DFT results

compound & space group & system & functional & result \\
\hline
rhombohedral Cu1 Ga1 O6 Ti2 & No. 146 & -1.2% biaxial strain in the (10-10) plane & PBEsol & unit-cell edge length c 13.50 Å; volumetric mass density 5.432 g/cm^3; mean distance to the closest neighbouring atom 1.898 Å; distance from titanium to the closest atom in its first coordination shell 1.876 Å; maximum distance from Ti to its first-shell neighbors 2.102 Å; strain perpendicular to the (101̄0) plane 1.157 % \\
tetragonal As4 Ca1 La1 Ni4 & No. 123 & - & HSE06 & min. optical phonon freq. at Γ (imag. as negative) 48.49 cm⁻¹ \\
trigonal S4 Sn3 Te2 & No. 164 & - & optB88-vdW & density of states within about 0.2 eV of the Fermi energy 0.284 states/eV per atom \\
orthorhombic Ag2 Nb1 Ti3 W2 & No. 25 & at 3 GPa & r2SCAN+D3(BJ) & average volume per atom 16.1 Å³ per atom \\